First-principles data

| formula | system | theory | remark | result |
|---|---|---|---|---|
| elementary step CHOH* → COH* + H* at the Al/Ru-terminated (110) surface of RuAl | - | harmonic transition-state theory on r2SCAN+rVV10//rev-vdW-DF2 | the same calculation in rev-vdW-DF2 missed its lab check on barriers; the saddle is mainly another motion than the bond's breaking; the slab's lower magnetic state isn't used | base-10 logarithm of the forward reaction rate constant in s⁻¹ at 200 °C 9.9; base-10 logarithm of the forward reaction rate constant in s⁻¹ at 300 °C 10.5; base-10 logarithm of the forward reaction rate constant in s⁻¹ at 400 °C 10.9; base-10 logarithm of the per-site reverse rate constant in s⁻¹ at 300 °C and unit coverages 2.0 |
| the reaction CH3CH(CH3)OH* → CH3CH(CH2)OH* + H* on Mo(110) precovered with 5.3 Br per nm² | 1.12 nm² cell | harmonic transition-state theory on rev-vdW-DF2 | this method missed its lab check on clean surfaces' barriers; the layer rearranges into a higher form than its reference, and a lower one may exist; may be too fast, as any rise to the separated fragments isn't counted | base-10 logarithm of the forward reaction rate constant in s⁻¹ at 200 °C 4.7; base-10 logarithm of the forward reaction rate constant in s⁻¹ at 300 °C 6.1; base-10 logarithm of the forward reaction rate constant in s⁻¹ at 400 °C 7.0 |
| Rh(211) surface reaction step Al(CH₃)₂(s) + RhCl(CO)₂(s) → Al(CH₃)₂Cl(s) + Rh(CO)₂(s), with (s) denoting an adsorbed surface species | - | harmonic transition-state theory on RPBE//rev-vdW-DF2 | further bonds break past the saddle | log10 of the forward rate constant in s⁻¹ at 200 °C, per site at unit coverages 8.3; log10 of the forward rate constant in s⁻¹ at 300 °C, per site at unit coverages 9.0; log10 of the forward rate constant in s⁻¹ at 400 °C, per site at unit coverages 9.4; base-10 logarithm of the per-site reverse rate constant in s⁻¹ at 300 °C and unit coverages 4.3 |
| loss of one H atom from adsorbed Ir(CH₂CHCH₂)₃ to the Ir(211) surface, leaving Ir(CH₂CHCH₂)₂(CH₂CHCH)* and H*, at a CH₂CHCH₂ precoverage of 2.2 per nm² | cell cross-section 1.82 nm^2 | harmonic transition-state theory on RPBE//rev-vdW-DF2 | may be too fast, as any rise to the separated fragments isn't counted; the reactant is unbound in this method, so this means little | base-10 logarithm of the forward reaction rate constant in s⁻¹ at 200 °C 11.4; base-10 logarithm of the forward reaction rate constant in s⁻¹ at 300 °C 11.7; base-10 logarithm of the forward reaction rate constant in s⁻¹ at 400 °C 11.9 |
| reaction Ru(Me-amd)2(CO)2* + H* → Ru(Me-amd)(CO)2* + HMe-amd* on Ru(0001) precovered with 5.0 H per nm² | 1.59 nm² cell, HMe-amd: N,N'-dimethylacetamidine, Me-amd: N,N'-dimethylacetamidinate | harmonic transition-state theory on r2SCAN+rVV10//rev-vdW-DF2 | the same calculation in rev-vdW-DF2 missed its lab check on clean surfaces' barriers; the barrier may be far too high, as the path may not begin at the reactant's lowest pose; the saddle has no imaginary mode on a rigid slab; the search may have missed a lower arrangement of the layer; the barrier may be too low, as DFT didn't follow the whole path; DFT didn't follow the whole path; may be too fast, as any rise to the separated fragments isn't counted | log10 of the forward rate constant in s⁻¹ at 200 °C, per site at unit coverages -5.1; log10 of the forward rate constant in s⁻¹ at 300 °C, per site at unit coverages -1.6; log10 of the forward rate constant in s⁻¹ at 400 °C, per site at unit coverages 0.8 |
| F abstraction from adsorbed Al(CH₃CH(CH₂)CH₃)3F, yielding Al(CH₃CH(CH₂)CH₃)3* + F*, on the Al-terminated (110) surface of D023 ZrAl₃ | - | harmonic transition-state theory on RPBE//rev-vdW-DF2 | only an estimate, as no saddle converged; a reactant or product has no intact minimum | base-10 logarithm of the forward reaction rate constant in s⁻¹ at 200 °C 4.7; base-10 logarithm of the forward reaction rate constant in s⁻¹ at 300 °C 6.2; base-10 logarithm of the forward reaction rate constant in s⁻¹ at 400 °C 7.2 |
| bond scission of adsorbed CCHCH₂O that gives CH₂CHC* and O* on platinum (111) | - | harmonic transition-state theory on rev-vdW-DF2 | this method missed its lab check on barriers | base-10 logarithm of the forward reaction rate constant in s⁻¹ at 200 °C 1.6; base-10 logarithm of the forward reaction rate constant in s⁻¹ at 300 °C 3.6; base-10 logarithm of the forward reaction rate constant in s⁻¹ at 400 °C 5.1; base-10 logarithm of the per-site reverse rate constant in s⁻¹ at 300 °C and unit coverages 2.5 |
| the reaction CH2CHCHC* → CHCHCHC* + H* on Ni/Si-terminated NiSi(010) (axes b < a < c) | - | harmonic transition-state theory on optB88-vdW//rev-vdW-DF2 | the same calculation in rev-vdW-DF2 missed its lab check on barriers | base-10 logarithm of the forward reaction rate constant in s⁻¹ at 200 °C 4.8; base-10 logarithm of the forward reaction rate constant in s⁻¹ at 300 °C 6.3; base-10 logarithm of the forward reaction rate constant in s⁻¹ at 400 °C 7.3 |